Computed values

Q: What does HSE06 give for a neutral He interstitial (He_i) in CaMg11Pd in P-1 (relative to the pure elements, supercell of 26 atoms) (remark: doubtful: it includes the strain energy of another functional's geometry)?
A: The formation energy is 1.43 eV.

Task: estimate the HSE03 result for Ca3Sr2Zn2 in C2/m.
Answer: density of states within about 0.2 eV of the Fermi level 0.943 states/eV per atom

Q: What does HSE06 give for a neutral Mo vacancy in Ti2WMoTe8 in P-6m2 (48-atom cell)?
A: The density of states within about 0.4 eV of the Fermi level is 0.268 states/eV per atom.

Task: estimate the vdW-DF2 result for a neutral Sb vacancy (5-fold site) in Ba2Pd4AuSb3 in P-4m2 (30-atom cell, from the pure elements) (remark: doubtful: it includes the strain energy of another functional's geometry).
Answer: formation energy 1.33 eV

Q: What does PBEsol give for Y2Cr2CoAl in C2/m?
A: The density is 6.206 g/cm³, the mean distance to the nearest neighbour is 2.641 Å, the lattice constant a is 9.169 Å, the lattice constant b is 4.840 Å, the lattice constant c is 5.388 Å and the β of the conventional cell is 124.6 °.

Task: estimate the PET-OMat-S (machine-learned potential) result for the neutral B vacancy (VB) in BCo3Sn in Pm-3m (relative to the pure elements, supercell of 35 atoms).
Answer: formation energy 0.43 eV

Task: estimate the BEEF-vdW result for AuZr8 in I4/mmm.
Answer: calculated band gap 0.00 eV

Task: estimate the r2SCAN result for Al2Ga3Y(11-20) surface in P-3m1 (9.0 Å thick film).
Answer: work function 3.92 eV